crystal & space group & case & method & remark & result \\
\hline
wurtzite ZnO & P63mc & Co on Zn's site & r2SCAN meta-GGA & - & number of unpaired electrons per defect of charge +1 4; number of unpaired electrons per defect of charge 0 3; local magnetic moment on the Co atom in charge state +1, within its PAW sphere 2.96 μB; local magnetic moment on the Co atom in charge state 0, within its PAW sphere 2.61 μB \\
BaZrO3 with the ilmenite structure & - & stress-free & r2SCAN+rVV10 & not checked against measurements; the ilmenite-type cell's phonons weren't tested & E − E_perovskite 708.7 meV per formula unit \\